Calculations on the (10$\bar{1}$1) surface plane of rhombohedral Ta$_8$Ir in R$\bar{3}$ with r2SCAN meta-GGA yield a surface energy of 2.95 J m⁻².
With r2SCAN meta-GGA, we obtain for the (111) surface plane of tetragonal MnNi$_7$ in P4/mmm a surface energy of 2.34 J m⁻².